* BaSrZrTiO6 (Pmmm): DFT-PBEsol Hill-averaged shear modulus GH 101.3 GPa, Young's modulus (Voigt–Reuss–Hill average) 253.9 GPa
* PtPdCo2Si2Ge2 (Pm): MACE-MPA-0 (machine-learned potential) Hill-averaged shear modulus GH 67.17 GPa, Young's modulus (Voigt–Reuss–Hill average) 176.9 GPa, maximum phonon frequency at Γ (simulation cell) 338.4 cm⁻¹, energy relative to the composition-weighted average of PtPdCo2Si4 and PtPdCo2Ge4 in their Pm forms 24.50 meV per atom
* CoRh2Al3 (P-3m1): SevenNet-0 (machine-learned potential) transverse acoustic velocity vT in polycrystalline form 2.317 km/s, Debye temperature from elastic wave velocities 331.9 K
* BaZn2P2 (I4/mmm): DFT (r2SCAN) ΔHf -0.82 eV per atom
* WMoS2Se2 (Cm), isolated sheet, 1 layer: optB88-vdW (remark: doubtful) direction-averaged hole mass mh (harmonic mean) 3.537 m₀
* PtAuSn8(100) surface (C222), 6.4 Å film: WC (remark: doubtful: the cells may differ in a second way, such as a distortion that only some of them made, so their differences needn't come from the stated change) vacuum work function 3.99 eV
* CsTlSnF6 (P3m1): DFT (r2SCAN) one-third of the trace of the high-frequency dielectric tensor 2.229, n_avg (long-wavelength limit, mean over directions) 1.493, refractive index difference ne − no -0.061
* HfPdBi(110) surface (I4mm), 9.6 Å film: rev-vdW-DF2 vacuum work function 4.17 eV